pristine ruthenium (0001) substrate, Ru atom (bonded to 8 C, and to 3 Ru of the surface) of intact adsorbed RuCp2, coverage 0.99 per nm² by r2SCAN on r2SCAN+rVV10 geometries (remark: partly dissociated, with a bond stretched by over 18%; at best metastable, as a reacted form is lower) => Bader charge of Ru (ground state) 0.46 e, Bader charge of Ru (with the core hole, counting its charge) 0.14 e, adsorbate's gain of Bader electrons with the core hole (which overstates the charge transfer) 1.05